First-principles data

compound & space group & functional & result \\
\hline
Ca$_3$NiGe$_3$ & #12 & r²SCAN & ω$_p$ 2.90 eV; RMS Fermi velocity 4.44 ×10⁵ m/s; product of resistivity and mean free path 27.6 ×10⁻¹⁶ Ω m²; smallest principal plasma frequency 2.08 eV; maximum Drude plasma frequency 3.92 eV; resistivity–mean free path product along the best axis 15.8 ×10⁻¹⁶ Ω m² \\
NbTe2 & Fmm2 & r2SCAN+rVV10 & ω$_p$ 1.56 eV; RMS Fermi velocity 2.58 ×10⁵ m/s; product of resistivity and mean free path 56.1 ×10⁻¹⁶ Ω m²; smallest principal plasma frequency 0.94 eV; maximum Drude plasma frequency 1.82 eV; resistivity–mean free path product along the best axis 39.7 ×10⁻¹⁶ Ω m² \\
LaIrSi & #194 & r²SCAN & ω$_p$ 4.28 eV; RMS Fermi velocity 4.44 ×10⁵ m/s; product of resistivity and mean free path 14.0 ×10⁻¹⁶ Ω m²; smallest principal plasma frequency 3.43 eV; maximum Drude plasma frequency 4.65 eV; resistivity–mean free path product along the best axis 12.9 ×10⁻¹⁶ Ω m² \\
Y$_3$Os$_8$B$_6$ & #69 & r²SCAN & ω$_p$ 2.97 eV; RMS Fermi velocity 2.68 ×10⁵ m/s; product of resistivity and mean free path 16.2 ×10⁻¹⁶ Ω m²; smallest principal plasma frequency 2.67 eV; maximum Drude plasma frequency 3.13 eV; resistivity–mean free path product along the best axis 15.3 ×10⁻¹⁶ Ω m² \\
Ti$_2$TaC$_3$ & #62 & r²SCAN & ω$_p$ 5.16 eV; RMS Fermi velocity 6.49 ×10⁵ m/s; product of resistivity and mean free path 12.5 ×10⁻¹⁶ Ω m²; smallest principal plasma frequency 4.99 eV; maximum Drude plasma frequency 5.49 eV; resistivity–mean free path product along the best axis 11.2 ×10⁻¹⁶ Ω m² \\
ordered Hf$_{0.5}$Zr$_{0.5}$Ni$_2$In & #187 & r²SCAN & ω$_p$ 4.37 eV; RMS Fermi velocity 4.38 ×10⁵ m/s; product of resistivity and mean free path 11.7 ×10⁻¹⁶ Ω m²; smallest principal plasma frequency 3.90 eV; maximum Drude plasma frequency 4.58 eV; resistivity–mean free path product along the best axis 10.8 ×10⁻¹⁶ Ω m² \\
Sc$_4$Ni$_3$Pt$_2$ & #12 & r²SCAN & ω$_p$ 3.86 eV; RMS Fermi velocity 3.90 ×10⁵ m/s; product of resistivity and mean free path 13.7 ×10⁻¹⁶ Ω m²; smallest principal plasma frequency 3.21 eV; maximum Drude plasma frequency 4.63 eV; resistivity–mean free path product along the best axis 9.87 ×10⁻¹⁶ Ω m² \\
ScP & #194 & r²SCAN & ω$_p$ 2.24 eV; RMS Fermi velocity 5.83 ×10⁵ m/s; product of resistivity and mean free path 59.0 ×10⁻¹⁶ Ω m²; smallest principal plasma frequency 1.99 eV; maximum Drude plasma frequency 2.35 eV; resistivity–mean free path product along the best axis 53.4 ×10⁻¹⁶ Ω m² \\
SrMg$_6$Ni$_6$ & #71 & r²SCAN & ω$_p$ 3.79 eV; RMS Fermi velocity 3.88 ×10⁵ m/s; product of resistivity and mean free path 14.1 ×10⁻¹⁶ Ω m²; smallest principal plasma frequency 3.29 eV; maximum Drude plasma frequency 4.61 eV; resistivity–mean free path product along the best axis 10.3 ×10⁻¹⁶ Ω m² \\
Yb$_3$Pd$_4$ & #148 & r²SCAN & ω$_p$ 2.62 eV; RMS Fermi velocity 1.36 ×10⁵ m/s; product of resistivity and mean free path 22.7 ×10⁻¹⁶ Ω m²; smallest principal plasma frequency 2.47 eV; maximum Drude plasma frequency 2.69 eV; resistivity–mean free path product along the best axis 22.2 ×10⁻¹⁶ Ω m² \\
V$_6$CrPt & #38 & r²SCAN & ω$_p$ 4.57 eV; RMS Fermi velocity 3.89 ×10⁵ m/s; product of resistivity and mean free path 10.2 ×10⁻¹⁶ Ω m²; smallest principal plasma frequency 4.40 eV; maximum Drude plasma frequency 4.80 eV; resistivity–mean free path product along the best axis 9.06 ×10⁻¹⁶ Ω m² \\
Y$_2$Ir$_2$Sn & #15 & r²SCAN & ω$_p$ 2.56 eV; RMS Fermi velocity 2.76 ×10⁵ m/s; product of resistivity and mean free path 22.5 ×10⁻¹⁶ Ω m²; smallest principal plasma frequency 2.21 eV; maximum Drude plasma frequency 2.86 eV; resistivity–mean free path product along the best axis 18.5 ×10⁻¹⁶ Ω m² \\
UPuFeIr & #216 & r²SCAN & ω$_p$ 3.21 eV; RMS Fermi velocity 2.84 ×10⁵ m/s; product of resistivity and mean free path 14.2 ×10⁻¹⁶ Ω m²; spin polarization of the current 23 % \\
EuOs$_4$B$_4$ & #86 & r²SCAN & ω$_p$ 1.93 eV; RMS Fermi velocity 1.68 ×10⁵ m/s; product of resistivity and mean free path 24.3 ×10⁻¹⁶ Ω m²; smallest principal plasma frequency 1.92 eV; maximum Drude plasma frequency 1.93 eV; resistivity–mean free path product along the best axis 23.9 ×10⁻¹⁶ Ω m² \\
SrZn$_2$Sn$_2$ & #129 & r²SCAN & ω$_p$ 4.99 eV; RMS Fermi velocity 10.8 ×10⁵ m/s; product of resistivity and mean free path 23.1 ×10⁻¹⁶ Ω m²; smallest principal plasma frequency 1.63 eV; maximum Drude plasma frequency 6.01 eV; resistivity–mean free path product along the best axis 16.3 ×10⁻¹⁶ Ω m² \\
Sc3Au2Zn & P4/mmm & r²SCAN & ω$_p$ 4.76 eV; RMS Fermi velocity 5.17 ×10⁵ m/s; product of resistivity and mean free path 11.7 ×10⁻¹⁶ Ω m²; smallest principal plasma frequency 4.45 eV; maximum Drude plasma frequency 4.91 eV; resistivity–mean free path product along the best axis 11.0 ×10⁻¹⁶ Ω m² \\
Sc$_5$HfRu$_6$ & #71 & r²SCAN & ω$_p$ 6.31 eV; RMS Fermi velocity 6.27 ×10⁵ m/s; product of resistivity and mean free path 8.49 ×10⁻¹⁶ Ω m²; smallest principal plasma frequency 6.02 eV; maximum Drude plasma frequency 6.83 eV; resistivity–mean free path product along the best axis 7.40 ×10⁻¹⁶ Ω m² \\
EuAuIn & Pnma & r²SCAN & ω$_p$ 2.31 eV; RMS Fermi velocity 3.01 ×10⁵ m/s; product of resistivity and mean free path 30.4 ×10⁻¹⁶ Ω m²; smallest principal plasma frequency 2.13 eV; maximum Drude plasma frequency 2.61 eV; resistivity–mean free path product along the best axis 25.4 ×10⁻¹⁶ Ω m² \\
ErTiSi & #129 & r²SCAN & ω$_p$ 2.85 eV; RMS Fermi velocity 3.94 ×10⁵ m/s; product of resistivity and mean free path 24.6 ×10⁻¹⁶ Ω m²; smallest principal plasma frequency 1.75 eV; maximum Drude plasma frequency 3.26 eV; resistivity–mean free path product along the best axis 19.0 ×10⁻¹⁶ Ω m² \\
UVP & #62 & r²SCAN & ω$_p$ 2.45 eV; RMS Fermi velocity 2.07 ×10⁵ m/s; product of resistivity and mean free path 18.2 ×10⁻¹⁶ Ω m²; smallest principal plasma frequency 1.79 eV; maximum Drude plasma frequency 3.04 eV; resistivity–mean free path product along the best axis 12.1 ×10⁻¹⁶ Ω m² \\
V$_5$WAl$_2$ & #55 & r²SCAN & ω$_p$ 2.55 eV; RMS Fermi velocity 2.22 ×10⁵ m/s; product of resistivity and mean free path 18.4 ×10⁻¹⁶ Ω m²; smallest principal plasma frequency 2.46 eV; maximum Drude plasma frequency 2.64 eV; resistivity–mean free path product along the best axis 17.8 ×10⁻¹⁶ Ω m² \\
La$_4$PdGa$_{12}$ & #229 & r²SCAN & ω$_p$ 3.63 eV; RMS Fermi velocity 5.89 ×10⁵ m/s; product of resistivity and mean free path 23.3 ×10⁻¹⁶ Ω m² \\
V2AlB6 & P6/mmm & r²SCAN & ω$_p$ 3.45 eV; RMS Fermi velocity 3.95 ×10⁵ m/s; product of resistivity and mean free path 17.5 ×10⁻¹⁶ Ω m²; smallest principal plasma frequency 3.21 eV; maximum Drude plasma frequency 3.57 eV; resistivity–mean free path product along the best axis 17.3 ×10⁻¹⁶ Ω m² \\
CuMnIrS$_4$ & #74 & r²SCAN & ω$_p$ 1.04 eV; RMS Fermi velocity 1.95 ×10⁵ m/s; product of resistivity and mean free path 95.8 ×10⁻¹⁶ Ω m²; smallest principal plasma frequency 0.92 eV; maximum Drude plasma frequency 1.16 eV; resistivity–mean free path product along the best axis 80.9 ×10⁻¹⁶ Ω m² \\